Computed values

Calculations on PtAg₃ (space group P6₃/mmc) (started as P63/mmc) with SOGGA yield a formation energy of 0.21 eV per atom.
Calculations on CdNi₄Ga₃ (space group R3̄m) with r2SCAN yield a density of 9.061 g/cm³, a mean distance to the nearest neighbour of 2.442 Å, a lattice constant a of 4.109 Å, a lattice constant c of 20.92 Å and a mean distance from the Cd site to its 14 nearest neighbours of 2.775 Å.
Calculations on SrLaFeSnO6 (space group Pc) with CAM-B3LYP (remark: not the ground state) yield a net magnetic moment of 0.50 μB per atom.
Calculations on KBa₂O₆I (space group Fm3̄m) with LDA yield a Poisson's ratio (Hill average) of 0.297, a longitudinal speed of sound in a polycrystal of 5.233 km/s, a transverse speed of sound in a polycrystal of 2.812 km/s and an elastic Debye temperature of 375.8 K.